DFT results

Task: estimate the r²SCAN result for cotunnite-type calcium fluoride.
Answer: bulk modulus K 88 GPa
When it is measured, the bulk modulus is 74 GPa (α-PbCl2 type, high-pressure phase, extrapolated to zero pressure).

Q: What does GGA-PBEsol give for HfW<sub>2</sub>N (P4/nmm)?
A: The bulk modulus K is 294 GPa.

Q: What does r²SCAN give for Hg<sub>2</sub>CdTe<sub>3</sub> (I4/mmm)?
A: The density of states N(E) averaged over approximately E<sub>F</sub> ± 0.2 eV is 0.488 states/eV per atom.

Q: What does mBEEF give for CaOF (C2/m) ((001) plane strained biaxially by +3.6%, remaining dimensions unchanged) (remark: doubtful)?
A: The hole conductivity effective mass (directional harmonic mean) is 6.874 m_0.

Q: What does r²SCAN+D3(BJ) give for BiAsTe3 (C2/m)?
A: The average nearest-neighbor distance at the 6-coordinate Bi site is 3.103 Å.

Q: What does GGA-PBEsol give for ordered Hg<sub>0.5</sub>Zn<sub>0.5</sub>Se (Cm) (+0.75% uniaxial strain parallel to [11-20]) (remark: doubtful: it relaxed to a cell whose proportions differ from the given one's by over 8%)?
A: The ΔE vs. the undeformed cell is 0.206 meV per atom and the uniaxial tensile stress (negative in compression) is 0.377 GPa.

Q: What does r²SCAN give for Ba<sub>2</sub>LaTaO<sub>6</sub> (P2<sub>1</sub>/c)?
A: The V/N is 16.2 A^3/atom.

Task: estimate the B1WC result for W<sub>4</sub>S<sub>6</sub>TeSe (Pm).
Answer: calculated band gap E<sub>g</sub> 1.34 eV

Q: What does r²SCAN give for Zr2TiNbSi4 (Pm)?
A: The density of states N(E) averaged over approximately E<sub>F</sub> ± 0.2 eV is 0.419 states/eV per atom.

Task: estimate the GGA-PBEsol result for Rh<sub>3</sub>IrAl<sub>4</sub> (P4/mmm) ((110)-plane biaxial strain: -1%).
Answer: calculated band gap E<sub>g</sub> 0.00 eV

Q: What does PBEsol+SOC give for TaNb2MoCo8 (P3m1) (at 2.5 GPa)?
A: The total magnetic moment per atom is 0.13 μ_B/atom.

Task: estimate the HSE result for Mg<sub>2</sub>PbSe<sub>2</sub>Te (Cmc2<sub>1</sub>) (cell parameters taken from Mg<sub>2</sub>CdSe<sub>2</sub>Te).
Answer: average nearest-neighbor distance 2.590 Å and average nearest-neighbor distance at the 4-coordinate Pb site 2.997 Å

Q: What does GGA-PBEsol give for monoclinic SSeSn3Te (C2/m) (C2 order with 57% unlike pairs) (remark: doubtful: it relaxed to a cell whose proportions differ from the given one's by over 8%)?
A: The ΔE vs. Imm2 order is -7.371 meV per atom.

Task: estimate the rVV10 result for Ne (Fm-3m).
Answer: Poisson's ratio (Hill) 0.297

Task: estimate the GGA-PBEsol result for CdPb<sub>4</sub>S<sub>5</sub> (I4/mmm) (-2% uniaxial strain parallel to [100]) (remark: doubtful: the gap is so narrow that the bands may be inverted).
Answer: hole conductivity effective mass (directional harmonic mean) 0.195 m_0

Task: estimate the PET-OMat-S (machine-learned potential) result for Co<sub>2</sub>Ag<sub>2</sub>Cu<sub>3</sub> (R3m).
Answer: E<sub>f</sub> 0.24 eV/atom

Task: estimate the HSEsol result for Co2Ag3Al3 (P4/mmm) (at 2.5 GPa).
Answer: density of states N(E) averaged over approximately E<sub>F</sub> ± 0.2 eV 0.251 states/eV per atom, near-E<sub>F</sub> spin polarization -12.81 % and max. atomic spin moment m<sub>s</sub> 1.527 Bohr magnetons

Q: What does HSE give for Ca<sub>2</sub>LiZn<sub>3</sub>Al<sub>4</sub> (P-4m2)?
A: The calculated band gap E<sub>g</sub> is 0.00 eV.

Task: estimate the GGA-PBEsol result for orthorhombic SnGe3STeSe2 (Aem2).
Answer: V/N 23.5 A^3/atom

Q: What does HISS give for Cr3Te4 (R-3)?
A: The calculated band gap E<sub>g</sub> is 0.00 eV.

Task: estimate the SevenNet-l3i5 (machine-learned potential) result for NaLi<sub>3</sub>Ta<sub>4</sub>O<sub>12</sub> (Im-3).
Answer: min. optical phonon freq. at Γ (imag. as negative) 51.07 cm^-1

Q: What does HSE06+D3(BJ) give for C<sub>7</sub>H<sub>10</sub>NO<sub>5</sub>P (P-1) (remark: doubtful)?
A: The hole conductivity effective mass (directional harmonic mean) is 2.581 m_0.

Task: estimate the HSE result for Rb<sub>2</sub>Al<sub>2</sub>Se<sub>3</sub>S (P1) (P = 3 GPa).
Answer: calculated minimum direct band gap 4.128 eV

Task: estimate the GGA-PBEsol result for Na<sub>2</sub>ZnSiSe<sub>4</sub> (I-42m) (cell parameters taken from Na<sub>2</sub>CdSiSe<sub>4</sub>).
Answer: optical transition energy (median) 5.122 eV

Task: estimate the GGA-PBEsol result for Sr<sub>8</sub>Ir<sub>4</sub>Fe<sub>3</sub>Co (R3m).
Answer: V/N 29.7 A^3/atom

Q: What does MACE-MPA-0 (machine-learned potential) give for Ta3Rh3Cu4 (P3m1)?
A: The V/N is 14.7 A^3/atom.

Task: estimate the DFT-LDA result for HfNbSnS<sub>6</sub> (Cm).
Answer: density of states N(E) averaged over approximately E<sub>F</sub> ± 0.2 eV 0.299 states/eV per atom

Q: What does r²SCAN give for ZrIr6Al (P4/mmm)?
A: The density of states N(E) averaged over approximately E<sub>F</sub> ± 0.2 eV is 0.807 states/eV per atom.

Q: What does GGA-PBEsol give for V<sub>6</sub>CrRu (Cmmm) (P = 10 GPa)?
A: The V/N is 12.1 A^3/atom.

Q: What does EAM (force field) give for FeCo3Au3 (Cm) (-1.5% uniaxial strain along [100])?
A: The V/N is 13.6 A^3/atom.

Q: What does DFT-LDA give for Rb<sub>2</sub>O<sub>8</sub>IBr (I-4m2)?
A: The V/N is 17.1 A^3/atom.

Q: What does WC give for KFeF<sub>6</sub> (R-3)?
A: The E<sub>f</sub> is -2.11 eV/atom.